First-principles data

compound, case, theory, remark, result
"Si(100)-(2×1), with one H on each dimer atom", "reaction Si-H* + HfCp(NMe2)3 → Si-NMe2* + HfH(C5H5)(NMe2)2 (ligand's swap with surface hydrogen), 1.18 nm² cell", ωB97M-V//r2SCAN+rVV10, not checked against measurements; a lower path may exist, forward reaction barrier from the adsorbed state 1.23 eV; transition-state energy relative to the separated reactants 0.41 eV; reverse barrier from the adsorbed products 0.92 eV; overall energy barrier including desorption (largest rise from any state to a later one) 1.23 eV
baddeleyite-type HfO2, "substitutional Hg on the Hf site, net magnetization 1 μB (q = -3), 0 μB (q = -4), metastable geometry for q = -3", HSE, "one charge is never the lowest (negative U); it has rearranged away from the named sites; such barriers missed their lab check, and real ones can be far lower", "classical thermal barrier for electron capture from the 1D configuration-coordinate model, starting charge state -3 0.01 eV; electron capture barrier from Marcus theory (initial charge state -3) 0.02 eV"
amorphous InGaZnO4 of low density (5.53 g/cm³), "Zn atom (bonded to 4 O; 3.82 Å from the defect) at an O vacancy (charge +2; the missing O was bonded to 2 In and 1 Zn; nearest metals Zn at 2.8 Å, In at 2.9 Å, Zn at 3.2 Å, In at 3.3 Å and Ga at 3.6 Å)", r²SCAN, "not checked against measurements; a learned potential made the glass; without the cell's charged background, about 0.2 eV higher per unit of positive charge; with the core hole its sign may differ", initial-state Zn 1s core-level shift (CLS) from the mean Zn binding energy in the defect-free film 0.34 eV; defect-induced initial-state shift in the Zn 1s binding energy of the same atom 0.08 eV
nitrogen at the (10-11)[1-210] symmetric tilt grain boundary in hcp ruthenium, areal solute density 1/0.66 nm⁻², RPBE, the same calculation in r2SCAN missed its lab check, "segregation energy at the most stable site, relative to an interstitial site in bulk Ru (negative = favorable segregation) -0.63 eV"